DFT results

| formula | space group | method | remark | total energy with respect to the F-43m structure [meV atom⁻¹] |
|---|---|---|---|---|
| Bi2Te3-type In2Te3 | R-3m | HSE06+D3(BJ) | doubtful: it includes the strain energy of another functional's geometry | -32.95 |